DFT results

Mo(110)/Ti-terminated Ti2SC(0001)
functional: r2SCAN+rVV10
interfacial cleavage energy: 4.62 J/m²
adhesion work (no more than twice the surface energy of the metal): 4.62 J/m²
angle of contact: 68.3 degrees
metal–substrate distance: 2.39 angstrom

Zr2Ni(211) [I4/mcm]/Li(110) [Im-3m]
functional: r2SCAN+rVV10
work of separation (WoS): 1.82 J/m²
shortest film–substrate distance: 2.45 angstrom
contact potential difference Φ(Zr2Ni) − Φ(Li): 0.726 eV

GeSb2Te4(0001) [R-3m]/SrS2(100) [I4/mcm]
functional: r2SCAN+rVV10
work of separation (WoS): 0.407 J/m²
shortest film–substrate distance: 3.31 angstrom
interface dipole: 0.104 eV

ZrAl3(001) [I4/mmm]/Ti(0001) [P63/mmc], fit 4
functional: r2SCAN+rVV10
work of separation (WoS): 4.10 J/m²
shortest film–substrate distance: 2.55 angstrom
contact potential difference Φ(ZrAl3) − Φ(Ti): -0.417 eV

Pm-3m YB6(110) on P4mm PbTiO3(100)
functional: r2SCAN+rVV10
remark: this method failed a lab check: work of separation
work of separation (WoS): 2.10 J/m²

In(101) [I4/mmm]/BN(0001) [P63/mmc]
functional: r2SCAN+rVV10
remark: this method failed a lab check: work of separation
work of separation (WoS): 0.335 J/m²

Th2N2Te(101) [I4/mmm]/GaAs(110) [F-43m], fit 2
functional: r2SCAN+rVV10
work of separation (WoS): 0.593 J/m²
shortest film–substrate distance: 1.91 angstrom
interface dipole: -1.48 eV

Pnma NiGe(101) on P-6m2 InSe(0001)
functional: r2SCAN+rVV10
remark: this method failed a lab check: work of separation
work of separation (WoS): 0.678 J/m²

Pm-3m CsBr(110) on Pm-3m SrMnO3(110)
functional: r2SCAN+rVV10
work of separation (WoS): 0.138 J/m²
shortest film–substrate distance: 2.91 angstrom
interface dipole: -1.41 eV

NbAu2(10-10) [P6/mmm]/Cu(110) [Fm-3m], fit 4
functional: r2SCAN+rVV10
work of separation (WoS): 3.65 J/m²
shortest film–substrate distance: 2.43 angstrom
contact potential difference Φ(NbAu2) − Φ(Cu): -0.446 eV

MgMoO4(010) [C2/m]/BiVO4(11-1) [C2/c]
functional: r2SCAN+rVV10
work of separation (WoS): 0.368 J/m²
shortest film–substrate distance: 2.04 angstrom
interface dipole: 0.514 eV

Nb(110) [Im-3m]/YSi2(103) [I41/amd]
functional: r2SCAN+rVV10
work of separation (WoS): 3.61 J/m²
shortest film–substrate distance: 2.49 angstrom
contact potential difference Φ(Nb) − Φ(YSi2): 0.297 eV

CoB(001) [Pnma]/TiC(100) [Fm-3m]
functional: r2SCAN+rVV10
work of separation (WoS): 3.57 J/m²
shortest film–substrate distance: 1.77 angstrom
contact potential difference Φ(CoB) − Φ(TiC): 0.368 eV

NaCl(100) [Fm-3m]/CaTiO3(010) [Pnma]
functional: r2SCAN+rVV10
work of separation (WoS): 1.06 J/m²
shortest film–substrate distance: 2.38 angstrom
interface dipole: -0.232 eV

R-3m MoB2(10-14) on Cmcm TiSi2(001), fit 2
functional: r2SCAN+rVV10
work of separation (WoS): 2.91 J/m²
shortest film–substrate distance: 2.05 angstrom
contact potential difference Φ(MoB2) − Φ(TiSi2): 0.218 eV

Fm-3m Cu(111) on Pm-3m ScPd3(111), fit 3
functional: r2SCAN+rVV10
work of separation (WoS): 3.40 J/m²
shortest film–substrate distance: 2.44 angstrom
contact potential difference Φ(Cu) − Φ(ScPd3): 0.596 eV

CuGaO2(11-20) [R-3m]/MoSe2(0001) [P63/mmc]
functional: r2SCAN+rVV10
work of separation (WoS): 0.487 J/m²
shortest film–substrate distance: 2.90 angstrom
interface dipole: 0.177 eV

SrZrO3(110) [Pm-3m]/Ge(110) [Fd-3m], fit 2
functional: r2SCAN+rVV10
work of separation (WoS): 1.41 J/m²
shortest film–substrate distance: 1.90 angstrom
interface dipole: -1.45 eV

AuSn(10-11) [P63/mmc]/Ru(0001) [P63/mmc], fit 4
functional: r2SCAN+rVV10
work of separation (WoS): 3.07 J/m²
shortest film–substrate distance: 2.59 angstrom
contact potential difference Φ(AuSn) − Φ(Ru): -0.725 eV

BaSe(100) [Fm-3m]/Ca2Si(100) [Pnma]
functional: r2SCAN+rVV10
work of separation (WoS): 0.982 J/m²
shortest film–substrate distance: 2.79 angstrom
interface dipole: -0.0289 eV

Pm-3m LaPb3(111) on Fm-3m Cu(111), fit 2
functional: r2SCAN+rVV10
work of separation (WoS): 2.06 J/m²
shortest film–substrate distance: 2.75 angstrom
contact potential difference Φ(LaPb3) − Φ(Cu): -1.27 eV

Al(100) [Fm-3m]/NdS(100) [Fm-3m]
functional: r2SCAN+rVV10
work of separation (WoS): 1.50 J/m²
shortest film–substrate distance: 3.34 angstrom
contact potential difference Φ(Al) − Φ(NdS): 1.97 eV

WB(001) [I41/amd]/MnPS3(001) [C2/m]
functional: r2SCAN+rVV10
remark: this method failed a lab check: work of separation
work of separation (WoS): 1.24 J/m²

Pb(111) on CaZrO3(001) (orthorhombic perovskite structure)
functional: r2SCAN+rVV10
remark: this method failed a lab check: a work of adhesion's change between two substrates
interfacial cleavage energy: 0.550 J/m²
adhesion work (no more than twice the surface energy of the metal): 0.547 J/m²
angle of contact: 79.9 degrees

Cs2PtC2(10-10) [P-3m1]/Ta3N5(001) [Cmcm], fit 2
functional: r2SCAN+rVV10
work of separation (WoS): 0.811 J/m²
shortest film–substrate distance: 2.81 angstrom
interface dipole: -2.91 eV

CaS(100) [Fm-3m]/Ge(100) [Fd-3m], fit 2
functional: r2SCAN+rVV10
work of separation (WoS): 0.596 J/m²
shortest film–substrate distance: 2.46 angstrom
interface dipole: -1.33 eV

LaSe(100) [Fm-3m]/Sn(100) [I41/amd]
functional: r2SCAN+rVV10
work of separation (WoS): 1.59 J/m²
shortest film–substrate distance: 3.32 angstrom
contact potential difference Φ(LaSe) − Φ(Sn): -1.77 eV

Ag(111)/Ti2N(101)
functional: r2SCAN+rVV10
interfacial cleavage energy: 2.19 J/m²
adhesion work (no more than twice the surface energy of the metal): 2.19 J/m²
angle of contact: 39.5 degrees
metal–substrate distance: 2.26 angstrom

Fm-3m Al(111) on R-3c Al2O3(11-23), fit 2
functional: r2SCAN+rVV10
remark: this method failed a lab check: work of separation
work of separation (WoS): 1.41 J/m²

P63/mmc Cr2AlC(0001) on F-43m BAs(110)
functional: r2SCAN+rVV10
remark: this method failed a lab check: work of separation
work of separation (WoS): 3.48 J/m²

NdCd(111) [Pm-3m]/TiSi2(010) [Fddd], fit 3
functional: r2SCAN+rVV10
work of separation (WoS): 2.48 J/m²
shortest film–substrate distance: 2.66 angstrom
contact potential difference Φ(NdCd) − Φ(TiSi2): -1.72 eV

Mo2C(010) [Pbcn]/LaZn5(11-21) [P6/mmm]
functional: r2SCAN+rVV10
work of separation (WoS): 3.46 J/m²
shortest film–substrate distance: 2.02 angstrom